Computed values

Q: What does r2SCAN with HSE06 band edges give for a Cr_i center in cubic Dy2O3 (Ia-3) (best-case growth conditions for incorporation, μ_Cr = 0 eV with the elemental standard state as zero) (remark: a lower state may be missing; the defect may not keep this charge in a larger cell; an unsure finite-size correction; the guest's 4f shell is frozen; not checked against measurements)?
A: The formation energy at the VBM for charge state +6 is -6.81 eV.

Task: estimate the r2SCAN with HSE06 band edges result for a Se_O center in alpha-BeO (optimal growth conditions for doping, Se at 0 eV and O at -4.08 eV on a chemical-potential scale where the pure elements are 0) (remark: not converged with the cell's size; an unsure finite-size correction; not checked against measurements).
Answer: formation energy at the VBM for charge state +5 -1.05 eV, formation energy at the VBM for charge state +4 -1.10 eV and formation energy at the VBM for charge state +3 -0.29 eV

Task: estimate the r2SCAN with HSE06 band edges result for interstitial Co in InAl3As4 (P-43m) (an ordered alloy, in the growth that favours it most, with chemical potentials relative to the elements of -0.17 eV for Co) (remark: a lower state may be missing; the defect may not keep this charge in a larger cell; an unsure finite-size correction; not checked against measurements).
Answer: formation energy at the VBM for charge state +3 1.39 eV

Task: estimate the r2SCAN with HSE06 band edges + a polaron self-interaction correction result for an Er_Al center in alpha-AlF3 (R-3c) (Δμ_Er = 0 eV, Δμ_Al = 0 eV, relative to the elemental phases) (remark: not converged with the cell's size; the guest's 4f shell is frozen; not checked against measurements).
Answer: formation energy at the VBM for charge state +1 -2.57 eV

Q: What does r2SCAN with HSE06 band edges give for a Mo_Ga center in luzonite-type Ga0.75Al0.25As (chemically ordered alloy, growth conditions giving the lowest formation energy, Δμ(Mo) = -0.36 eV, Δμ(Ga) = -0.65 eV with respect to elemental Mo and Ga) (remark: not checked against measurements)?
A: The formation energy at the VBM for charge state +2 is 2.08 eV, the formation energy at the VBM for charge state +1 is 1.55 eV, the formation energy at the VBM for charge state 0 is 2.47 eV, the formation energy at the VBM for charge state -1 is 3.91 eV, the formation energy at the VBM for charge state -2 is 6.09 eV and the formation energy with the Fermi level at midgap is 2.39 eV.

Task: estimate the r2SCAN with HSE06 band edges + a polaron self-interaction correction result for a Li_Zn center in cubic ordered Mg0.25Zn0.75Se (P-43m) (chemically ordered alloy, growth conditions giving the lowest formation energy, Δμ(Li) = -2.13 eV, Δμ(Zn) = -1.67 eV with respect to elemental Li and Zn) (remark: not checked against measurements).
Answer: formation energy at the VBM for charge state 0 1.02 eV

Task: estimate the r2SCAN with HSE06 band edges result for a Fe_Ta center in B-Ta2O5 (optimal growth conditions for doping, Fe at -2.59 eV and Ta at -8.07 eV on a chemical-potential scale where the pure elements are 0) (remark: not checked against measurements).
Answer: formation energy at the VBM for charge state +1 1.87 eV, formation energy at the VBM for charge state 0 2.77 eV, formation energy at the VBM for charge state -1 4.39 eV, formation energy at the VBM for charge state -2 6.01 eV, formation energy at the VBM for charge state -3 9.84 eV and formation energy with the Fermi level at midgap 1.27 eV

Q: What does r2SCAN with HSE06 band edges + a polaron self-interaction correction give for a Br_O center in ferroelectric LiNbO3 (optimal growth conditions for doping, Br at -1.47 eV and O at -3.56 eV on a chemical-potential scale where the pure elements are 0) (remark: not checked against measurements)?
A: The formation energy at the VBM for charge state 0 is 3.19 eV.